Computed values

a-InGaZnO$_{4}$ (cooling rate 270 K/ps), O atom (bonded to 3 In and 1 Zn; to 2 In and 2 Zn without the defect; 2.66 Å from the defect) at interstitial H (charge -1; as H on metal; nearest metals Zn at 1.7 Å, In at 1.8 Å, Zn at 2.9 Å, Ga at 3.2 Å and In at 3.4 Å) | HSE06 on r²SCAN geometries (remark: such values missed their lab check; a learned potential made the glass; usually not the lowest form at this charge; includes a lasting rearrangement of the glass) | NQCC C_Q for ¹⁷O: -2.79 MHz